PBEsol predicts that InAu2ZnAl (P3m1) has a density of states within about 0.2 eV of the Fermi energy of 0.270 states/eV per atom, a Drude plasma energy ħω_p averaged over directions of 7.268 eV, a bare in-plane plasma frequency ωp,ab of 7.643 eV, a ħω_p,c of 6.455 eV, a direction-averaged ρλ of 11.45 10⁻¹⁶ Ω m² and a basal-plane ρλ of 10.48 10⁻¹⁶ Ω m².